First-principles data

At the r2SCAN level, a neutral Li antisite on the As site (Li_As) in lithium manganese arsenide (LiMnAs) (P4/nmm) (24-atom simulation cell) shows a net spin magnetic moment per cell of 0.000 μ_B and a highest spin moment of any atom of 3.810 μ_B.

At the LDA level, a neutral Hg antisite on the Mn site (Hg_Mn) in mercury manganese oxide (HgMnO3) (Pm-3m) (40-atom simulation cell) shows a net spin magnetic moment per cell of 19.52 μ_B and a highest spin moment of any atom of 2.826 μ_B.

According to WC, a neutral Ti vacancy (V_Ti) (site 1 of 2) in NZP-type CaTi4P6O24 (35-atom simulation cell) has a net spin magnetic moment per cell of 4 μ_B and a highest spin moment of any atom of 0.544 μ_B.

According to HSE06, Sn on the Sc site (Sn_Sc) in scandium oxysulphide (P6_3/mmc) (1-in-12 replacement) (remark: doubtful) has a net spin magnetic moment per cell of 0.500 μ_B and a highest spin moment of any atom of 0.187 μ_B.

According to r2SCAN, a neutral Na vacancy (V_Na) in Na2Cu2TeO6 (C2/m) (33-atom simulation cell) has a net spin magnetic moment per cell of 1 μ_B and a highest spin moment of any atom of 0.676 μ_B.

According to PBE, C on the N site (C_N) (site 2 of 4) in α-trisilicon tetranitride (1-in-16 replacement) (remark: doubtful: the moment doesn't fit the electron count, so bands are partly filled on this k-mesh) has a net spin magnetic moment per cell of 0.500 μ_B and a highest spin moment of any atom of 0.399 μ_B.

At the PBE level, Sn on the P site (Sn_P) (site 4 of 4) in In5P4As (R3m) (x_Sn = 25%) (remark: doubtful) shows a net spin magnetic moment per cell of 0.143 μ_B and a highest spin moment of any atom of 0.095 μ_B.

At the LDA level, I substituting for S (site 3 of 4) in InGa3S4 (P3m1) (1 in 16) (remark: doubtful: the moment doesn't fit the electron count, so bands are partly filled on this k-mesh) shows a net spin magnetic moment per cell of 0.662 μ_B and a highest spin moment of any atom of 0.043 μ_B.